Calculated properties

Calculations on LuPd2Si2 (I4/mmm) (r2SCAN structure) with HSE yield a ρλ along the a axis at constant λ of 14.7 ×10⁻¹⁶ Ω m², a c-axis ρ₀λ figure of merit in the constant-mean-free-path approximation of 7.52 ×10⁻¹⁶ Ω m² and a ρ_0λ from the directionally averaged conductivity in the constant-mean-free-path approximation of 11.1 ×10⁻¹⁶ Ω m².

Calculations on CaCuIn2 (Cmcm) (r2SCAN structure, axes a < c < b) with r²SCAN yield a ρλ along the a axis at constant λ of 16.4 ×10⁻¹⁶ Ω m², a ρ₀λ product along b (constant mean free path approximation) of 21.5 ×10⁻¹⁶ Ω m², a c-axis ρ₀λ figure of merit in the constant-mean-free-path approximation of 21.7 ×10⁻¹⁶ Ω m² and a ρ_0λ from the directionally averaged conductivity in the constant-mean-free-path approximation of 19.5 ×10⁻¹⁶ Ω m².

Calculations on Pd5ZnP (P4/mmm) with r2SCAN + spin-orbit coupling (remark: not checked against measurements) yield a ρλ along the a axis at constant λ of 17.6 ×10⁻¹⁶ Ω m², a c-axis ρ₀λ figure of merit in the constant-mean-free-path approximation of 12.2 ×10⁻¹⁶ Ω m² and a (ρ₀λ)_avg, average over transport directions, constant mean free path of 15.3 ×10⁻¹⁶ Ω m².

With GGA-PBEsol, we obtain for Rh (Fm-3m) (r2SCAN structure) a ρλ at constant λ of 3.25 ×10⁻¹⁶ Ω m².

With LAK, we obtain for SrTl2 (P63/mmc) (r2SCAN structure) a ρλ along the a axis at constant λ of 49.5 ×10⁻¹⁶ Ω m², a c-axis ρ₀λ figure of merit in the constant-mean-free-path approximation of 57.7 ×10⁻¹⁶ Ω m² and a ρ_0λ from the directionally averaged conductivity in the constant-mean-free-path approximation of 52.0 ×10⁻¹⁶ Ω m².

Calculations on Bi3Se4 (R-3m) (r2SCAN structure) with r²SCAN (remark: without dispersion, so weakly bound layers or chains may lie too far apart) yield a ρλ along the a axis at constant λ of 24.8 ×10⁻¹⁶ Ω m², a c-axis ρ₀λ figure of merit in the constant-mean-free-path approximation of 110 ×10⁻¹⁶ Ω m² and a ρ_0λ from the directionally averaged conductivity in the constant-mean-free-path approximation of 33.4 ×10⁻¹⁶ Ω m².

With HSE, we obtain for CaAu (Cmcm) (r2SCAN structure, axes a < c < b) a ρλ along the a axis at constant λ of 21.1 ×10⁻¹⁶ Ω m², a ρ₀λ product along b (constant mean free path approximation) of 15.2 ×10⁻¹⁶ Ω m², a c-axis ρ₀λ figure of merit in the constant-mean-free-path approximation of 10.2 ×10⁻¹⁶ Ω m² and a ρ_0λ from the directionally averaged conductivity in the constant-mean-free-path approximation of 14.2 ×10⁻¹⁶ Ω m².

Calculations on Sc5Pd4Si6 (Immm) (r2SCAN structure, axes a < b < c) with GGA-PBEsol yield a ρλ along the a axis at constant λ of 22.9 ×10⁻¹⁶ Ω m², a ρ₀λ product along b (constant mean free path approximation) of 40.2 ×10⁻¹⁶ Ω m², a c-axis ρ₀λ figure of merit in the constant-mean-free-path approximation of 66.3 ×10⁻¹⁶ Ω m² and a ρ_0λ from the directionally averaged conductivity in the constant-mean-free-path approximation of 35.9 ×10⁻¹⁶ Ω m².

Calculations on C15b AuBe5 (r2SCAN structure) with LAK yield a ρλ at constant λ of 13.4 ×10⁻¹⁶ Ω m².

With HSE, we obtain for ZrSi2-type HfSi2 (r2SCAN structure, axes c < a < b) a ρλ along the a axis at constant λ of 20.0 ×10⁻¹⁶ Ω m², a ρ₀λ product along b (constant mean free path approximation) of 41.5 ×10⁻¹⁶ Ω m², a c-axis ρ₀λ figure of merit in the constant-mean-free-path approximation of 16.5 ×10⁻¹⁶ Ω m² and a ρ_0λ from the directionally averaged conductivity in the constant-mean-free-path approximation of 22.3 ×10⁻¹⁶ Ω m².

Calculations on YMo6Se8 (R-3) (r2SCAN structure) with HSE yield a ρλ along the a axis at constant λ of 100 ×10⁻¹⁶ Ω m², a c-axis ρ₀λ figure of merit in the constant-mean-free-path approximation of 26.1 ×10⁻¹⁶ Ω m² and a ρ_0λ from the directionally averaged conductivity in the constant-mean-free-path approximation of 51.5 ×10⁻¹⁶ Ω m².

With r²SCAN, we obtain for Ca2Ag7 (Cmcm) (r2SCAN structure, axes b < a < c) a ρλ along the a axis at constant λ of 17.2 ×10⁻¹⁶ Ω m², a ρ₀λ product along b (constant mean free path approximation) of 18.2 ×10⁻¹⁶ Ω m², a c-axis ρ₀λ figure of merit in the constant-mean-free-path approximation of 14.9 ×10⁻¹⁶ Ω m² and a ρ_0λ from the directionally averaged conductivity in the constant-mean-free-path approximation of 16.7 ×10⁻¹⁶ Ω m².

With r²SCAN, we obtain for Heusler Ni2ZrGa (Fm-3m) (r2SCAN structure) (remark: the lattice has imaginary phonons at 295 K in one or more functionals) a ρλ at constant λ of 10.0 ×10⁻¹⁶ Ω m².

With r2SCAN + spin-orbit coupling, we obtain for Cu3AsSe4 (I-42m) (r2SCAN structure) a ρλ along the a axis at constant λ of 49.1 ×10⁻¹⁶ Ω m², a c-axis ρ₀λ figure of merit in the constant-mean-free-path approximation of 60.7 ×10⁻¹⁶ Ω m² and a ρ_0λ from the directionally averaged conductivity in the constant-mean-free-path approximation of 52.4 ×10⁻¹⁶ Ω m².

With r²SCAN, we obtain for CaGaN (P4/nmm) (r2SCAN structure) a ρλ along the a axis at constant λ of 18.4 ×10⁻¹⁶ Ω m², a c-axis ρ₀λ figure of merit in the constant-mean-free-path approximation of 99.9 ×10⁻¹⁶ Ω m² and a ρ_0λ from the directionally averaged conductivity in the constant-mean-free-path approximation of 25.2 ×10⁻¹⁶ Ω m².

With r²SCAN, we obtain for Pd2In3 (P-3m1) (remark: not checked against measurements) a ρλ along the a axis at constant λ of 13.2 ×10⁻¹⁶ Ω m², a c-axis ρ₀λ figure of merit in the constant-mean-free-path approximation of 19.5 ×10⁻¹⁶ Ω m² and a (ρ₀λ)_avg, average over transport directions, constant mean free path of 14.8 ×10⁻¹⁶ Ω m².